Calculated properties

Mn2OSrTe2 (Pmmn, orthorhombic); r2SCAN+rVV10; net magnetic moment 0.00 μB per atom
Al2Ga3Mn2Ni8Si (R-3m, rhombohedral); DFT-r2SCAN (remark: the magnetic order is undecided); lead of parallel spins over the best other order 4 meV per magnetic atom
BiCdFO2 (Pnma, orthorhombic); r2SCAN+rVV10; calculated least direct gap 3.33 eV
InAlSb2 (I-42d), temperature: 300, carriers: electrons, doping: 19; strained cells' stresses (r2SCAN+rVV10); longitudinal modulus, as AMSET was given it 88 GPa
BiIn7Sb2Te6 (P1, triclinic); DFT-HSE06; calculated band gap 1.02 eV
Mg13S6Se7 (R-3, rhombohedral); DFT-PBEsol; formation energy -1.35 eV per atom
Tl2BiSc5Te10 (C2/m); DFT-HSE06; formation energy -1.11 eV per atom
B2CNd (P42/mbc, tetragonal); DFT-r2SCAN (remark: 4f moments left out); net magnetic moment 0.00 μB per atom
tin(II) oxide (SnO) (P212121, orthorhombic); DFT-r2SCAN; shear modulus 15 GPa; Young's modulus 37 GPa
2H-CuAlO2 (P63/mmc); DFT-r2SCAN; mean linear thermal expansion at 300 K in the full quasi-harmonic approximation by r2SCAN 6.5 10⁻⁶/K; share of the positive part of the expansion at 300 K that modes with a negative Grüneisen parameter cancel, by r2SCAN 2 %; lowest thermal expansion in any direction at 300 K by r2SCAN 2.1 10⁻⁶/K; highest thermal expansion in any direction at 300 K by r2SCAN 8.5 10⁻⁶/K [experimental value: CuAlO2 (delafossite, R-3m): linear thermal expansion coefficient 4.1 10⁻⁶/K (along c, 298 to 1273 K)]
Cd9Cs8Te15 (Cm, monoclinic), gap: HSE06, wavelength: 589, thickness: 500; an independent-particle absorption spectrum (r2SCAN+rVV10, shifted to HSE06's gap); calculated height of the onset of absorption above the band gap 0.20 eV; refractive index at 589 nm 2.66; birefringence at 589 nm 0.202
Cu2DyGe2 (I4/mmm, tetragonal); DFT-r2SCAN; shear modulus 62 GPa; Young's modulus 157 GPa
AgZnGaS3 (Cm); strained cells' levels (r2SCAN, without spin-orbit coupling); holes' deformation potential 2.2 eV
MgSc4Te4Se (R3m); r2SCAN+rVV10; calculated band gap 0.00 eV
CoNSr (P4/mmm, tetragonal), temperature: 300; Boltzmann equation in r2SCAN; mean width of the phonons, as a share of their frequency, in r2SCAN at 300 K 1.0 %; share of the lattice thermal conductivity that is tunnelling between modes at 300 K by the Boltzmann equation in r2SCAN 0.22 %
Ag2CdGeS4 (I-42m), (001) surface; DFT-r2SCAN; surface energy 0.32 J/m²
Cu3Au-type Pt3Ti; DFT-r2SCAN; spin polarisation of the current, negative for the minority spin 0.00 %; lowest plasma frequency of any direction 2.52 eV; highest plasma frequency of any direction 2.52 eV; resistivity times mean free path 36.6 10⁻¹⁶ Ω m²; resistivity times mean free path, along the best axis 36.6 10⁻¹⁶ Ω m²; resistivity times mean free path, along the worst axis 36.6 10⁻¹⁶ Ω m²
GeHf4Pt5S20 (C2/m, monoclinic); r2SCAN+rVV10; volume 20.9 Å³ per atom
BeGeS2Cl2 (I41/a); DFT-HSE06; calculated band gap 4.11 eV
Re2CoGaGe4 (P-4n2); DFT-r2SCAN; largest atomic moment 1.37 μB; magnetisation 0.00 T
Fe2CoNi5 (I4/mmm); DFT-r2SCAN; net magnetic moment 1.42 μB per atom
GdMnNi2Cu2 (Cmmm); DFT-PBEsol; phonon-limited resistivity at 300 K along the best direction 12.96 μΩ cm; mean spin polarisation of a current that phonons alone scatter -45 %; size of the mean spin polarisation of a current that phonons alone scatter 45 %; largest spin polarisation along any direction of a current that phonons alone scatter 48 %
BBeCN3 (P63/m, hexagonal); DFT-HSE06; calculated least direct gap 3.38 eV; density 1.81 g/cm³
CsCu2O2Tl (Imm2, orthorhombic); r2SCAN+U; density 6.24 g/cm³; energy above competing phases 28 meV/atom